Calculations on MnRe3Ga4Si4 (I4mm) with SOGGA11 yield a volume of 14 Å3/atom.